Simulation summary

Task: estimate the PBEsol result for the band of the Si-O stretch of OH bonded to Hf and Si (one mode per cell) at the reacting site after the step Ge-O-H* + Hf(NMe2)4 → Ge-O-Hf(NMe2)3* + HNMe2 (earlier: GeCl4 binds at O-H and loses Cl as HCl, then H2O replaces the grafted group's Cl with OH, releasing HCl (three times)) on α-cristobalite SiO2(101) with 4.9 single silanols per nm² (1.6 nm² cell) (remark: the product may have lower forms).
Answer: mean length of the bonds involved in the stretch 1.663 Å

Q: What does rev-vdW-DF2 give for the band of the Si-H stretch of SiH3 bonded to Si (the higher in wavenumber of 2 such; one mode per cell) at the reacting site after the step SiH3CH3(g) → SiH3* + CH3* (at two bonded surface atoms (bare Si and bare Si)) on otherwise H-terminated Si(110) (lateral cell size 1.3 nm²) (remark: the product may have lower forms)?
A: The mean length of the bonds involved in the stretch is 1.491 Å.

Task: estimate the r2SCAN+rVV10 result for the band of the O-H stretch of hydrogen-bonded OH bonded to two Hf (the lower in wavenumber of 2 such; one mode per cell) at the reacting site after the step O-H* + SiCl4 → O-SiCl3* + HCl on hydroxyl-terminated monoclinic HfO₂(1̄11) with 2.3 terminal and 2.3 bridged OH per nm² (lateral cell size 1.3 nm²) (remark: the product may have lower forms).
Answer: mean length of the bonds involved in the stretch 0.990 Å, k_∥ (Cartesian, interatomic, along the bond) 36.5 eV/Å² and d(H···O) 1.78 Å

Q: What does PBEsol give for the band of the N-H stretch of hydrogen-bonded NH bonded to Hf and Si (one mode per cell) at the reacting site after the step N-H* + HfCl4 → N-HfCl3* + HCl on β-Si3N4(10-10) with 4.5 NH2 and 4.5 NH per nm² (1.3 nm² cell) (remark: the product may have lower forms)?
A: The mean length of the bonds involved in the stretch is 1.037 Å.

Task: estimate the rev-vdW-DF2 result for the band of the Al-O stretch of OH bonded to two Al and Mo (mixed with the Al-O stretch of O bonded to two Al and Mo; one mode per cell) at the reacting site after the step O-H* + O-MoF5* → (O)2MoF4* + HF (earlier: MoF6 binds at O-H and loses F as HF) on hydroxylated α-Al2O3(0001), with 15.3 bridging OH per nm² (1.4 nm² cell) (remark: the product may have lower forms).
Answer: mean length of the bonds involved in the stretch 1.847 Å